Calculated properties

When chromium aluminum carbide MAX phase is calculated with r2SCAN, the net magnetization is 0.0 μB per atom.
When Mg5VO6 [C2/m] is calculated with HSE06, the net magnetization is 0.0 μB per atom.
We ran r²SCAN+U on CaNiSi2O6 clinopyroxene and found that its net magnetization is 0.0 μB per atom.
When CsK(OH)2 [I4/mcm] is calculated with r²SCAN+rVV10, the net magnetization is 0.0 μB per atom.
When Ca2BeSi2O7 [P-421m] is calculated with r2SCAN, the net magnetization is 0.0 μB per atom.
We ran r2SCAN on SrBe2N2 [I4/mcm] and found that its net magnetization is 0.0 μB per atom.
When Na3Au2Sn [Fmm2] is calculated with r2SCAN, the net magnetization is 0.0 μB per atom.
We ran r2SCAN on TiCoRuGa [F-43m] and found that its net magnetization is 0.0 μB per atom.
When MgSc2Te4 [C2/m] is calculated with rev-vdW-DF2, the net magnetization is 0.0 μB per atom.
When Sr2La2O5 [Cmce] is calculated with r2SCAN, the net magnetization is 0.0 μB per atom.
We ran r2SCAN on Ni2O(PO4) [Pnma] (remark: the magnetic order is undecided) and found that its net magnetization is 0.1 μB per atom.
We ran r²SCAN+U on CsCeMnO3 [Cmcm] and found that its net magnetization is 0.0 μB per atom.
We ran r2SCAN on Rb2KInF6 [Fm-3m] and found that its net magnetization is 0.0 μB per atom.
When BaB4S7 [Pmn21] is calculated with HSE06, the net magnetization is 0.0 μB per atom.
When MgNi4O8 [R-3m] is calculated with r²SCAN+U, the net magnetization is 0.0 μB per atom.
When LiIrF5 [C2/c] is calculated with r2SCAN, the net magnetization is 0.0 μB per atom.
We ran r²SCAN+U on KFe4Si3O12 [P1] and found that its net magnetization is 0.1 μB per atom.
We ran r²SCAN+U on ScMoO2 [C2/c] and found that its net magnetization is 0.0 μB per atom.
We ran r2SCAN on strontium thiogallate [Cccm] and found that its net magnetization is 0.0 μB per atom.
We ran r2SCAN on Ca3Pd7B2 [R-3m] and found that its net magnetization is 0.0 μB per atom.
We ran r²SCANh on Mg2Pt3O8 [P63mc] and found that its net magnetization is 0.0 μB per atom.
We ran r2SCAN on Hf2NiGa3 [Cm] and found that its net magnetization is 0.0 μB per atom.
When MnCoGa [P3m1] is calculated with r2SCAN (remark: the magnetic order is undecided), the net magnetization is 0.4 μB per atom.
When CrTi2F9 [C2] is calculated with r²SCAN+U, the net magnetization is 0.1 μB per atom.